Calculated properties

We ran harmonic transition-state theory on optB88-vdW//rev-vdW-DF2 on the bond scission of adsorbed Mo(CH3)Cl that gives Mo(CH3)* and Cl* on molybdenum (321) (remark: the same calculation in rev-vdW-DF2 missed its lab check on barriers) and found that its log10 of the forward rate constant in s⁻¹ (200 °C) is 12.4, its log10 of the forward rate constant in s⁻¹ (300 °C) is 12.4, its log10 of the forward rate constant in s⁻¹ (400 °C) is 12.5 and its log10 of the backward rate constant in s⁻¹ (300 °C, per site at unit coverages) is 9.7. When CF2CCHCCF(ads) → CCCHCCF2(ads) + F(ads) on Al-terminated θ-phase CuAl2(001) is calculated with harmonic transition-state theory on rev-vdW-DF2 (remark: this method missed its lab check on barriers; the saddle has no imaginary mode on a rigid slab; the saddle is mainly another motion than the bond's breaking), the log10 of the forward rate constant in s⁻¹ (200 °C) is 11.7, the log10 of the forward rate constant in s⁻¹ (300 °C) is 11.8, the log10 of the forward rate constant in s⁻¹ (400 °C) is 11.9, the log10 of the backward rate constant in s⁻¹ (300 °C, per site at unit coverages) is -5.7 and the log10 of the reaction probability per collision from the gas (300 °C) is 0.0. When SiH3I* dissociation to SiH3* + I* on Si-terminated PtSi(011) (cell axes ordered b < a < c) is calculated with harmonic transition-state theory on r2SCAN+rVV10//rev-vdW-DF2 (remark: the same calculation in rev-vdW-DF2 missed its lab check on barriers), the log10 of the forward rate constant in s⁻¹ (200 °C) is 11.2, the log10 of the forward rate constant in s⁻¹ (300 °C) is 11.3, the log10 of the forward rate constant in s⁻¹ (400 °C) is 11.4, the log10 of the backward rate constant in s⁻¹ (300 °C, per site at unit coverages) is -2.5 and the log10 of the reaction probability per collision from the gas (300 °C) is -0.2. When the reaction CH3NC(CH)O* → CH3NC(C)O* + H* on Ru(10-11) is calculated with harmonic transition-state theory on optB88-vdW//rev-vdW-DF2 (remark: the same calculation in rev-vdW-DF2 missed its lab check on barriers), the log10 of the forward rate constant in s⁻¹ (200 °C) is 7.9, the log10 of the forward rate constant in s⁻¹ (300 °C) is 8.9, the log10 of the forward rate constant in s⁻¹ (400 °C) is 9.7 and the log10 of the backward rate constant in s⁻¹ (300 °C, per site at unit coverages) is 5.4.